First-principles data

Q: What does r2SCAN meta-GGA give for rhombohedral Ca2ThHf6O16 in R-3?
A: The bulk modulus is 171 GPa.

Task: estimate the r2SCAN meta-GGA result for hexagonal BaAl2O4 in P63.
Answer: bulk modulus 92 GPa

Task: estimate the r2SCAN meta-GGA result for YTh3N in Pm-3m.
Answer: bulk modulus 80 GPa

Q: What does r2SCAN meta-GGA give for tetragonal V2Sb in P4/nmm?
A: The bulk modulus is 53 GPa.

Q: What does r2SCAN meta-GGA give for monoclinic Cu2HgSnTe3Se in Cm?
A: The bulk modulus is 51 GPa.

Q: What does r2SCAN meta-GGA give for orthorhombic Zr5Si2Sb2 in Cmce?
A: The bulk modulus is 119 GPa.

Task: estimate the r2SCAN meta-GGA result for CaFe2O4-type CaGa2O4.
Answer: bulk modulus 190 GPa

Q: What does r2SCAN+rVV10 give for cubic Zn4B6O12Se in I-43m?
A: The bulk modulus is 194 GPa.

Q: What does r2SCAN+rVV10 give for cubic ordered CdTe0.75Se0.25 in P-43m?
A: The bulk modulus is 45 GPa.

Task: estimate the r2SCAN meta-GGA result for orthorhombic CaY2S4 in Pnma.
Answer: bulk modulus 66 GPa

Task: estimate the r2SCAN meta-GGA result for Cr3Rh7 in C2/m.
Answer: bulk modulus 224 GPa

Task: estimate the r2SCAN meta-GGA result for cubic Sc3InO in Pm-3m.
Answer: bulk modulus 106 GPa